compound  space group  system  functional  net spin moment [Bohr magnetons per atom]
MoCo3  P-6m2  at the lattice parameters of MoRu3  DFT (r2SCAN)  1.33
CsNiCrF6  Imma  -  PBE+U  0.00
Au2MnSiO4  Pc  -  PBE+U  0.62
CuGaO2  P3m1  -  DFT (r2SCAN)  0.06
WVO4  Cmmm  AFM stacking of FM (010) layers  hybrid DFT (HSE06)  0.00
Mn2PtNi5  Pmmm  -  DFT-PBEsol  1.16
vanadium(IV) oxide (VO2)  -  freestanding sheet  DFT-PBE  0.23
K2NiF4-type Eu2TiO4  -  -  PBEsol+U  1.99